Simulation summary

(2×2) phase of fcc-site O on Ir(111) at 1/4 ML coverage, F atom (bonded to Ti; one of 2 alike) of intact adsorbed TiF4, coverage = 0.98/nm2
functional: r2SCAN+rVV10
remark: partly dissociated, with a bond stretched by over 18%; a bond of the surface opens
d_F-Ti: 1.78 angstrom
Δz above the uppermost heavy atom of the adsorbate-free surface: 2.3 angstrom